When a neutral vacancy on the Te sublattice in Sr9In2As6Te3 (Pmmn) is calculated with r2SCAN+rVV10, the change of the net moment by a vacancy is 1.02 μB. When AgInSi2O6 (C2/c) is calculated with HSE06, the calculated least direct gap is 3.82 eV, the calculated band gap with spin-orbit coupling is 3.70 eV, the density is 5.17 g/cm³ and the energy above competing phases is 28 meV/atom. When SrLaScIrSiO3 (P4/nmm) is calculated with r2SCAN, the density is 7.00 g/cm³, the energy above competing phases is 8 meV/atom, the cohesive energy is 6.48 eV/atom and the states at Fermi level is 0.23 per eV per atom. When ReOsPt2Ag2 (P2/m) is calculated with r2SCAN, the formation energy is -0.07 eV/atom. We ran HSE06 on SrBi2B4O10 (P-1) and found that its calculated band gap is 4.97 eV. We ran r2SCAN+rVV10 on Ba2HgTe2 (P4/nmm) and found that its net magnetic moment is 0.00 μB/atom. We ran r2SCAN on the (10-10) surface of TiRu4Ga5 (P-3m1) and found that its surface energy is 1.54 J/m2. We ran r2SCAN+rVV10 on the (012) surface plane of Ca2O(O2) (P2/c) and found that its surface energy is 0.90 J/m2. When Hf3SiO8 (I-42m) is calculated with r2SCAN, the density is 9.10 g/cm³, the energy above competing phases is 60 meV/atom and the cohesive energy is 7.46 eV/atom. We ran HSE06 with spin-orbit coupling where it matters, averaged at 300 K, over all directions on In3TaSe4 (I-43m) and found that its mean hole mass in HSE06 is 1.73 mₑ. We ran r2SCAN on the (112) surface plane of MnAuHg (P4/nmm) and found that its work function is 4.21 eV. When LiMg14Ni4MoO20 (P21/m) is calculated with r2SCAN+U, the volume is 9.3 Å³/atom.